DFT results

## Mo(110), with half a layer of O in threefold hollows (2×1), surface Mo atom (bonded to 2 O and 10 Mo, and to Cl of the adsorbate; 1.1 Å below the adsorbate-free surface's top heavy atom) beside reacted SiCl4 (split into Cl3Si (on O) and Cl (on Mo)), coverage 0.89 per nm²
r²SCAN ΔSCF on r²SCAN+rVV10 geometries results
remark: its lab check passed, but had no case like this; other products may be lower
Mo 3d5/2 binding energy (referenced to the Fermi level, calibrated to one measured line): 228.30 eV
EB(Mo 3d5/2) − EB(substrate Mo 3d5/2): 0.41 eV
Mo 3d5/2 CLS in the initial-state approximation, relative to the substrate peak: 0.56 eV
Mo 3d5/2 final-state shift vs. the substrate line: -0.15 eV